First-principles data

## V7Fe6 [R-3m, no. 166], (10-11) face, t_film = 4.0 Å
GGA-PBEsol results
remark: doubtful
density of states within about 0.2 eV of the Fermi level: 1.487 states/eV per atom
spin polarisation near the Fermi level: -19.21 %
largest spin moment on one atom: 2.215 μB

## corundum-type vanadium trioxide [R-3c, no. 167]
r²SCAN results
density of states within about 0.4 eV of the Fermi level: 0.483 states/eV per atom
spin polarisation near the Fermi level: 99.28 %
largest spin moment on one atom: 1.903 μB
measured: ordered moment = 1.2 μB (for V)

## ordered SnSi2.5Ge0.5C3 [R3m, no. 160], B at the C position (BC) (site 6 of 6), x_B = 16.7%
HSE06 results
density of states within about 0.4 eV of the Fermi level: 0.090 states/eV per atom

## BaSr5S3I6 [Cm]
vdW-DF-cx results
remark: doubtful: it includes the strain energy of another functional's geometry
energy of mixing from Sr2SI2 and Ba2SI2 in the R-3m structure: 3.212 meV/atom

## Ga7P3As2Sb2 [Cm, no. 8], Ge at the Ga position (GeGa) (site 3 of 7), x_Ge = 14.3%
r²SCAN results
lattice constant a: 17.20 Å
lattice constant b: 4.205 Å
lattice constant c: 9.768 Å
mean distance from the doped site to its 4 nearest neighbours: 2.466 Å
change in volume per atom: 1.229 %

## Ti2PdSi2 [C2/m]
BEEF-vdW results
density of states within about 0.4 eV of the Fermi level: 0.634 states/eV per atom

## NbMoTi2O8 [C222, no. 21]
HSE06 results
net moment: 0.2 μB/atom

## Pd3Se [Cmcm, no. 63]
r²SCAN results
volume: 17 Å³/atom

## Rb4AsI [C2/m, no. 12]
GGA-PBEsol results
volume: 50 Å³/atom

## Zr4GeC2As [P-6m2, no. 187], (11-20) face, t_film = 6.7 Å
r²SCAN results
calculated band gap: 0.0 eV

## Pd4Cu3In2 [C2/m, no. 12]
mBEEF results
density of states within about 0.4 eV of the Fermi level: 0.353 states/eV per atom

## Ni3Sb [Pm-3m, no. 221], (111) face, t_film = 6.4 Å
TM results
work function: 4.6 eV

## Ti2IrGe2 [P4/mnc, no. 128], (101) face, t_film = 9.6 Å
r2SCAN+SOC results
remark: doubtful: it includes the strain energy of another functional's geometry
surface energy: 1.3 J/m2

## BaI4 [P-1]
r²SCAN results
remark: doubtful
hole mass (harmonic mean over directions): 1.309 m_e

## SnGe5Te6 [Pm, no. 6], Sb at the Ge position (SbGe) (site 3 of 3), 1 in every 10 substituted
HSE06 results
remark: doubtful: it includes the strain energy of another functional's geometry
substitution energy: 0.7 eV

## ordered RbAgSe0.5Te0.5 [P-6m2, no. 187], Pb at the Ag position (PbAg) (next to 3 Te), 1 in every 8 substituted
r²SCAN results
lattice constant a: 4.744 Å
lattice constant c: 10.34 Å
mean distance from the doped site to its 3 nearest neighbours: 3.005 Å
change in volume per atom: 4.466 %

## Ti10CuSb5 [C2, no. 5]
BEEF-vdW results
density of states within about 0.4 eV of the Fermi level: 0.983 states/eV per atom

## BeAg2SiTeSe3 [P1, no. 1]
HLE17 results
onset of strong absorption (10 per μm): 2.679 eV
reflectance at 589 nm: 23.40 %
refractive index at 589 nm: 2.873
extinction coefficient at 589 nm: 0.036
refractive index at 193 nm: 1.993
extinction coefficient at 193 nm: 1.712

## BaMgB2O5 [C2], Rb substituting for Ba, 1 in 6
PBEsol+D3(BJ) results
net spin moment of the cell: 0.993 μB
largest spin moment on one atom: 0.086 μB

## ScMnSi [P4/nmm, no. 129], (100) face, t_film = 7.5 Å
GGA-PBEsol results
surface energy: 2.1 J/m2

## Hf3RhCu2, (110) film, about 9 Å thick ({110} on the underlying cubic axes), with Ag for the outermost Cu
rev-vdW-DF2 results
work function: 4.4 eV

## YNiZnSi2 [I-4m2, no. 119], (100) face, t_film = 5.9 Å
r²SCAN results
density of states within about 0.2 eV of the Fermi level: 0.539 states/eV per atom

## ordered Ba0.5Sr0.5SnF6 [R-3m, no. 166]
GGA-PBEsol results
elastic Debye temperature: 269.7 K

## 2H-niobium(IV) selenide, O at the Se position (OSe), 1 in every 16 substituted
r2SCAN+D3(BJ)-ATM results
remark: doubtful: the cells may differ in a second way, such as a distortion that only some of them made, so their differences needn't come from the stated change
density of states within about 0.4 eV of the Fermi level: 0.642 states/eV per atom